Simulation summary

crystal & space group & case & functional & calculated E$_{gap}$ (HOMO-LUMO) [eV] \\
\hline
Hg1 Te1 & P3m1 & antimony-on-tellurium substitution, 1 in 18 & AM05 & 0.000 \\
ordered Ge$_{0.75}$Si$_{0.25}$ & R-3m & neutral silicon-site vacancy, 72-atom cell & RPBE & 0.000 \\